Computed values

At the HISS level, a Si dangling bond (backed by two O and one Si) near the interface of SiO2 on Si0.75Ge0.25(110) strained to Si (1.4 Å into the amorphous SiO2 from interface 1, total charge -1, reaction: Si-H → H in one of that atom's back bonds) (remark: one path at one site in one model; the bonds that change differ from those named; the same calculation in HSE06 missed its lab check) shows an energy of the transition state relative to the neutral passivated site alone and an electron at the conduction edge of Si0.75Ge0.25 of 3.04 eV.